Relaxed structures from a DFT study of Rh on Ga's site in GaAlSb2 (P-4m2)

They can include metastable forms and reference structures, such as a clean host or a free molecule. Learned potentials proposed many of the starting structures, and made any amorphous part.

A periodic cell (Al12Ga11RhSb24, charge -2), relaxed in DD-RSH-CAM:
48
Lattice="-4.3383 -8.6766 -6.1288 4.3383 -8.6766 6.1288 -8.6766 4.3383 6.1288" pbc="T T T"
Al -2.189 -10.868 -3.055
Al -6.475 -6.531 -3.086
Al -2.183 -6.503 -3.067
Sb -2.164 -13.078 -1.572
Sb -6.457 -4.346 -1.556
Sb -2.129 -4.308 -1.554
Sb -6.533 -8.683 -1.523
Sb -2.14 -8.681 -1.547
Ga -8.666 -4.331 -0.079
Ga -0.035 -13.24 0.033
Ga -8.689 -8.686 0.034
Ga -4.324 -8.679 -0.03
Ga -0.003 -8.689 0.012
Ga -4.298 -4.323 -0.014
Ga 0.005 -4.153 0.045
Sb 0.016 -15.492 1.533
Sb -4.324 -10.859 1.487
Sb 0.017 -10.939 1.475
Sb -8.69 -6.486 1.527
Sb -4.353 -6.511 1.516
Sb -0.012 -6.445 1.477
Sb -8.68 -2.183 1.522
Sb -4.328 -2.159 1.531
Sb 0.004 -1.918 1.567
Al -2.15 -10.866 3.028
Al -2.173 -6.53 3.042
Al -6.467 -10.916 3.055
Al 2.142 -10.799 3.063
Al 2.121 -6.595 3.056
Al -6.529 -6.528 3.07
Al -2.146 -2.181 3.076
Al -6.509 -2.144 3.062
Sb -6.54 -13.001 4.647
Sb -6.553 -8.724 4.581
Sb -2.212 -8.702 4.573
Sb 2.216 -8.691 4.638
Sb -2.185 -4.373 4.59
Sb -6.508 -4.335 4.586
Sb -6.512 0.035 4.597
Ga 0.01 -8.707 6.04
Ga -4.379 -8.686 6.118
Ga -4.343 -4.365 6.148
Ga 0.013 -4.384 6.111
Sb 0.013 -6.558 7.636
Sb -4.332 -6.534 7.689
Sb -4.346 -2.193 7.685
Al -2.127 -6.441 9.205
Rh -4.337 -4.379 12.162

A periodic cell (Al12Ga11RhSb24, charge -2), relaxed in DD-RSH-CAM:
48
Lattice="-4.3383 -8.6766 -6.1288 4.3383 -8.6766 6.1288 -8.6766 4.3383 6.1288" pbc="T T T"
Al -2.21 -10.868 -3.077
Al -6.457 -6.52 -3.095
Al -2.201 -6.496 -3.079
Sb -2.163 -13.057 -1.565
Sb -2.153 -8.681 -1.557
Sb -6.442 -4.346 -1.557
Sb -6.53 -8.684 -1.537
Sb -2.127 -4.321 -1.547
Ga -8.622 -4.337 -0.051
Ga -0.033 -13.17 0.04
Ga -4.331 -8.682 -0.026
Ga -0.011 -8.692 0.007
Ga -4.293 -4.327 -0.007
Ga 0.009 -4.223 0.046
Sb 0.015 -15.407 1.49
Sb -4.333 -10.863 1.498
Sb 0.008 -10.907 1.493
Sb -8.688 -6.496 1.534
Sb -4.348 -6.514 1.524
Sb -0.003 -6.485 1.502
Sb -8.679 -2.184 1.534
Sb -4.332 -2.164 1.537
Sb 0.011 -1.982 1.486
Al -2.157 -10.864 3.034
Al -2.17 -6.524 3.049
Al -2.122 -2.178 3.044
Al -6.471 -10.913 3.079
Al 2.139 -10.813 3.072
Al 2.129 -6.587 3.083
Al -6.525 -6.528 3.071
Al -6.509 -2.156 3.067
Sb -6.551 -8.713 4.586
Sb -2.235 -8.699 4.57
Sb 2.148 -8.706 4.645
Sb -2.177 -4.355 4.58
Sb -6.51 -4.342 4.588
Sb -6.507 0.018 4.597
Sb -6.476 -13.025 4.655
Ga -4.386 -8.686 6.131
Ga -0.041 -8.702 6.066
Ga -4.338 -4.358 6.143
Ga 0.012 -4.379 6.111
Ga -4.346 -0.016 6.161
Sb 0.018 -6.55 7.643
Sb -4.333 -6.524 7.689
Sb -4.343 -2.196 7.696
Al -2.123 -6.46 9.207
Rh -4.337 -4.351 12.108

A periodic cell (Al12Ga11RhSb24, charge -1, net moment 3 μB), relaxed in DD-RSH-CAM:
48
Lattice="-4.3383 -8.6766 -6.1288 4.3383 -8.6766 6.1288 -8.6766 4.3383 6.1288" pbc="T T T"
Rh -4.328 -8.686 -6.094
Al -2.194 -10.88 -3.085
Al -6.486 -6.503 -3.086
Al -2.191 -6.497 -3.078
Sb -6.506 -8.685 -1.562
Sb -2.167 -8.69 -1.57
Sb -2.164 -13.044 -1.546
Sb -6.511 -4.346 -1.536
Sb -2.154 -4.334 -1.542
Ga -0.009 -13.047 0.01
Ga -4.332 -8.688 -0.024
Ga -8.707 -4.347 -0.034
Ga -4.33 -4.337 -0.013
Ga 0.003 -4.338 0.011
Sb 0.005 -15.224 1.51
Sb -4.338 -10.856 1.516
Sb 0.004 -10.858 1.519
Sb -8.682 -6.516 1.521
Sb -4.336 -6.518 1.514
Sb 0.007 -6.527 1.524
Sb -8.686 -2.185 1.524
Sb -4.327 -2.17 1.521
Sb 0.001 -2.158 1.5
Al -6.505 -2.175 3.046
Al -2.143 -2.195 3.047
Al -6.499 -10.887 3.07
Al -2.168 -10.859 3.054
Al 2.163 -10.83 3.071
Al 2.167 -6.557 3.076
Al -6.509 -6.525 3.054
Al -2.168 -6.525 3.056
Sb -6.57 -13.026 4.623
Sb -6.52 -8.698 4.58
Sb -2.173 -8.694 4.588
Sb 2.248 -8.697 4.63
Sb -2.179 -4.358 4.59
Sb -6.505 -4.348 4.579
Sb -6.512 -0.008 4.579
Ga -4.348 -8.691 6.122
Ga 0.036 -8.689 6.084
Ga -8.685 -4.351 6.111
Ga -4.342 -4.358 6.139
Ga 0.003 -4.36 6.121
Ga -4.335 -0.012 6.116
Sb 0.002 -6.531 7.65
Sb -4.339 -6.531 7.667
Sb -4.339 -2.178 7.659
Al -2.158 -6.491 9.2

A periodic cell (Al12Ga11RhSb24), relaxed in HSE06 with forces of up to 0.10 eV/Å left:
48
Lattice="-4.3383 -8.6766 -6.1288 4.3383 -8.6766 6.1288 -8.6766 4.3383 6.1288" pbc="T T T"
Al -6.489 -6.551 -3.129
Sb -2.217 -12.983 -1.567
Sb -6.365 -4.358 -1.599
Sb -2.125 -4.356 -1.597
Sb -6.506 -8.675 -1.524
Sb -2.169 -8.678 -1.518
Ga -0.053 -13.06 -0.026
Ga -4.341 -8.68 0.013
Ga 0.005 -8.677 0.013
Ga -8.431 -4.382 0.023
Ga -4.255 -4.331 -0.024
Ga -8.634 -8.721 0.074
Sb -0.018 -15.387 1.378
Sb 0.032 -1.972 1.366
Sb -4.325 -6.496 1.517
Sb 0.015 -6.477 1.542
Sb -4.343 -2.17 1.517
Sb -4.362 -10.851 1.556
Sb 0.01 -10.863 1.554
Sb -8.603 -6.53 1.566
Sb -8.621 -2.205 1.55
Al -10.845 -6.453 2.997
Al -10.867 -2.228 2.987
Al -2.125 -2.107 2.99
Al -2.176 -10.828 3.066
Al 2.172 -10.776 3.133
Al -6.456 -6.534 3.115
Al -2.174 -6.483 3.064
Al 2.156 -6.542 3.133
Al -6.473 -2.201 3.106
Al -6.488 -10.913 3.183
Sb -2.286 -8.655 4.6
Sb -6.483 -4.36 4.643
Sb -2.165 -4.29 4.557
Sb -6.436 -0.024 4.628
Sb -6.518 -8.698 4.652
Sb -6.335 -13.039 4.829
Sb 2.031 -8.656 4.813
Ga -0.025 -4.315 6.126
Ga -8.64 0.049 6.08
Ga -4.384 -8.674 6.213
Ga -0.192 -8.658 6.165
Ga -4.3 -4.337 6.16
Sb -4.316 -6.483 7.734
Sb -0.044 -6.474 7.674
Sb -4.321 -2.214 7.749
Al -2.152 -6.472 9.303
Rh -4.316 -4.337 11.986

A periodic cell (Al12Ga11RhSb24), relaxed in DD-RSH-CAM with forces of up to 0.22 eV/Å left:
48
Lattice="-4.3383 -8.6766 -6.1288 4.3383 -8.6766 6.1288 -8.6766 4.3383 6.1288" pbc="T T T"
Al -6.462 -6.572 -3.16
Sb -2.209 -12.98 -1.575
Sb -6.354 -4.379 -1.624
Sb -2.119 -4.369 -1.598
Sb -6.515 -8.679 -1.533
Sb -2.171 -8.68 -1.535
Ga -0.04 -13.049 -0.032
Ga -4.342 -8.676 0.002
Ga -0.004 -8.677 0.011
Ga -8.413 -4.377 0.016
Ga -4.252 -4.338 -0.021
Ga -8.641 -8.712 0.08
Sb 0.012 -15.398 1.348
Sb -0.005 -1.97 1.351
Sb -4.326 -6.498 1.523
Sb -4.355 -2.175 1.533
Sb 0.016 -10.864 1.565
Sb -4.353 -10.846 1.551
Sb -8.627 -6.517 1.571
Sb 0.024 -6.488 1.563
Sb -8.616 -2.204 1.55
Al -10.884 -6.454 2.98
Al -10.861 -2.227 2.975
Al -2.136 -2.116 2.993
Al -2.171 -10.839 3.065
Al 2.169 -10.79 3.14
Al -6.469 -6.513 3.106
Al -2.17 -6.488 3.067
Al -6.479 -2.188 3.122
Al -6.473 -10.905 3.178
Al 2.171 -6.553 3.151
Sb -6.508 -8.682 4.63
Sb -2.28 -8.663 4.59
Sb -6.486 -4.352 4.644
Sb -2.164 -4.294 4.555
Sb -6.443 -0.005 4.628
Sb 2.032 -8.676 4.819
Sb -6.341 -13.005 4.851
Ga -0.017 -4.323 6.126
Ga -8.643 0.035 6.095
Ga -4.38 -8.668 6.213
Ga -0.2 -8.661 6.184
Ga -4.3 -4.337 6.166
Sb -4.315 -6.482 7.747
Sb -0.047 -6.474 7.694
Sb -4.312 -2.209 7.759
Al -2.16 -6.442 9.327
Rh -4.339 -4.343 11.981

A periodic cell (Al12Ga11RhSb24), relaxed in r2SCAN+rVV10:
48
Lattice="-4.3383 -8.6766 -6.1288 4.3383 -8.6766 6.1288 -8.6766 4.3383 6.1288" pbc="T T T"
Al -6.494 -6.544 -3.141
Sb -2.239 -12.984 -1.551
Sb -6.388 -4.359 -1.596
Sb -2.145 -4.351 -1.585
Sb -6.524 -8.667 -1.526
Sb -2.19 -8.679 -1.522
Ga -0.073 -13.044 -0.018
Ga -4.358 -8.677 0.009
Ga -0.018 -8.667 0.004
Ga -8.466 -4.377 0.007
Ga -4.278 -4.331 -0.023
Ga -8.654 -8.708 0.061
Sb -0.016 -15.368 1.371
Sb -0.002 -2.001 1.362
Sb -0.022 -10.85 1.548
Sb -4.346 -6.494 1.51
Sb 0.003 -6.484 1.542
Sb -8.64 -2.205 1.539
Sb -4.36 -2.163 1.512
Sb -4.382 -10.844 1.552
Sb -8.64 -6.521 1.554
Al -10.885 -6.465 2.995
Al -10.88 -2.215 2.99
Al -2.145 -2.113 2.998
Al -2.199 -10.825 3.071
Al 2.136 -10.778 3.133
Al -6.486 -6.524 3.102
Al -2.19 -6.481 3.062
Al 2.146 -6.542 3.135
Al -6.491 -2.187 3.101
Al -6.515 -10.903 3.17
Sb -6.549 -8.686 4.643
Sb -2.316 -8.65 4.605
Sb -6.506 -4.35 4.639
Sb -2.188 -4.294 4.57
Sb -6.467 -0.012 4.633
Sb -6.388 -13.018 4.834
Sb 2.012 -8.66 4.819
Ga -0.051 -4.322 6.136
Ga -8.664 0.032 6.091
Ga -4.417 -8.673 6.204
Ga -0.221 -8.653 6.166
Ga -4.33 -4.345 6.157
Sb -4.352 -6.491 7.731
Sb -0.072 -6.474 7.686
Sb -4.343 -2.208 7.726
Al -2.192 -6.461 9.305
Rh -4.352 -4.34 12.013

A periodic cell (Al12Ga11RhSb24, charge +1, atomic moments summing to 0.6 μB), relaxed in r2SCAN+rVV10 with forces of up to 0.16 eV/Å left:
48
Lattice="-4.3383 -8.6766 -6.1288 4.3383 -8.6766 6.1288 -8.6766 4.3383 6.1288" pbc="T T T"
Al -6.515 -6.532 -3.1
Sb -6.478 -4.347 -1.55
Sb -2.167 -4.348 -1.566
Sb -2.207 -13.001 -1.52
Sb -6.5 -8.683 -1.533
Sb -2.188 -8.691 -1.524
Ga -4.369 -12.985 0.015
Ga -8.654 -8.686 0.016
Ga -4.352 -8.681 0.013
Ga -8.608 -4.355 0.013
Rh -13.009 -4.336 0
Ga -4.322 -4.341 -0.024
Sb -0.018 -15.227 1.434
Sb 0.014 -2.134 1.419
Sb -8.644 -6.519 1.533
Sb -4.322 -6.5 1.506
Sb 0.022 -6.513 1.544
Sb -8.647 -2.175 1.53
Sb -4.334 -2.176 1.509
Sb -4.378 -10.844 1.56
Sb -0.005 -10.821 1.564
Al -10.842 -6.496 3.021
Al -10.85 -2.208 3.015
Al -2.148 -2.148 3.019
Al -6.541 -10.866 3.129
Al -2.194 -10.842 3.07
Al 2.182 -10.808 3.097
Al -6.473 -6.512 3.067
Al -2.167 -6.497 3.053
Al 2.183 -6.52 3.109
Al -6.482 -2.191 3.064
Sb -6.501 -8.674 4.624
Sb -2.206 -8.663 4.603
Sb -6.496 -4.349 4.609
Sb -2.164 -4.321 4.577
Sb -6.471 -0.019 4.6
Sb -6.523 -13.021 4.772
Sb 2.164 -8.663 4.776
Ga -8.691 -8.629 6.089
Ga -8.678 -4.334 6.102
Ga -4.324 -4.33 6.124
Ga -8.663 -0.03 6.06
Ga -4.343 -8.671 6.156
Ga -0.082 -8.662 6.164
Sb -4.338 -6.482 7.672
Sb -0.046 -6.473 7.676
Sb -4.341 -2.186 7.679
Al -2.204 -6.491 9.249
